| compound | symmetry | functional | remark | highest optical phonon frequency at Γ [cm⁻¹] |
|---|---|---|---|---|
| rhombohedral B3GaAlSb5 | R3m, #160 | DFT (r2SCAN) | without LO-TO splitting | 576 |